MoRh₂ (Cmcm), neutral vacancy on the Rh sublattice (next to 4 Mo and 8 Rh), in the rhodium-rich limit, using a cell of 36 atoms by r2SCAN+SOC (remark: doubtful: it includes the strain energy of another functional's geometry) => formation enthalpy 2.43 eV
ZrRhPdAl (I4̄m2), neutral Pd-on-Rh antisite defect, 32-site supercell, all Δμ = 0 relative to the elemental phases by PBEsol => formation enthalpy 0.43 eV
Sc₂ZrPd (P4/mmm), neutral Pd-on-Zr antisite defect, 32-site supercell, all Δμ = 0 relative to the elemental phases by r2SCAN => formation enthalpy -0.97 eV
AuNi₅Te₈ (I4̄m2), neutral vacancy on the Te sublattice (next to 4 Ni), 28-site supercell, all Δμ = 0 relative to the elemental phases by PET-OMat-S (machine-learned potential) => formation enthalpy 1.76 eV
AcZn₂PN₄ (I4̄2m), neutral vacancy on the P sublattice, 32-site supercell, all Δμ = 0 relative to the elemental phases by r2SCAN => formation enthalpy 11.85 eV
In₄Al₃As₄Sb₃ (Cm), neutral vacancy on the In sublattice (next to 3 As and 1 Sb), 42-site supercell, all Δμ = 0 relative to the elemental phases by PBEsol (remark: doubtful: it relaxed to a cell whose proportions differ from the given one's by over 8%) => formation enthalpy 1.43 eV
Pb₃Sn₂SSe₄ (I4/mmm), neutral vacancy on the Pb sublattice (next to 4 S and 2 Se), 30-site supercell, all Δμ = 0 relative to the elemental phases by SG4 (remark: doubtful) => formation enthalpy 1.55 eV
SnSi₄ (Imma), neutral vacancy on the Si sublattice (site 4 of 4), in the silicon-rich limit, using a cell of 50 atoms by LDA (remark: doubtful: it includes the strain energy of another functional's geometry) => formation enthalpy 2.11 eV
La₂PtAu₃Al₄ (P4̄m2), neutral vacancy on the La sublattice, 30-site supercell, all Δμ = 0 relative to the elemental phases by HSE06 (remark: doubtful: it includes the strain energy of another functional's geometry) => formation enthalpy 4.34 eV
NaIrS₂ (R3̄m), neutral Na-on-Ir antisite defect, 28-site supercell, all Δμ = 0 relative to the elemental phases by PBEsol => formation enthalpy 0.00 eV
Ag₉ZnIn₂ (P4/mmm), neutral interstitial Ag, 24-site supercell, all Δμ = 0 relative to the elemental phases by PET-OMat-S (machine-learned potential) => formation enthalpy 2.61 eV
Mg₂Au₄CuSn (R3̄m), neutral Mg-on-Sn antisite defect, 32-site supercell, all Δμ = 0 relative to the elemental phases by HSE06 (remark: doubtful: it includes the strain energy of another functional's geometry) => formation enthalpy -1.07 eV